Calculated properties

rhombohedral MoCr3Mg2Te8 (space group R-3m) | r2SCAN+rVV10 | shear modulus 21 GPa | elastic modulus 57 GPa
trigonal Cd2Cr2C (space group P-3m1) | r²SCAN | shear modulus 54 GPa | elastic modulus 138 GPa
Er4MgMn (space group F-43m) | r²SCAN | shear modulus 14 GPa | elastic modulus 37 GPa
orthorhombic MnZrYB6 (space group Pbam) | r²SCAN | shear modulus 223 GPa | elastic modulus 507 GPa
hexagonal FeHfP (space group P-62m) | r²SCAN | shear modulus 111 GPa | elastic modulus 278 GPa
hexagonal GdBrCl (space group P6_3mc) | r2SCAN+rVV10 | shear modulus 14 GPa | elastic modulus 36 GPa
rhombohedral AlGa4Cu3V12N4 (space group R3) | GGA-PBEsol | shear modulus 139 GPa | elastic modulus 345 GPa
Ru2OsO6 (space group P42/mnm) | r²SCAN | shear modulus 107 GPa | elastic modulus 283 GPa
orthorhombic NbTi2Na2Te5 (space group Pmm2) | r²SCAN | shear modulus 28 GPa | elastic modulus 70 GPa
orthorhombic FeNbSi (space group Pnma) | GGA-PBEsol | shear modulus 119 GPa | elastic modulus 305 GPa
hexagonal PtRh4Co3 (space group P-6m2) | r²SCAN | shear modulus 110 GPa | elastic modulus 288 GPa
orthorhombic V2CsF6 (space group Imma) | r2SCAN+U | shear modulus 28 GPa | elastic modulus 72 GPa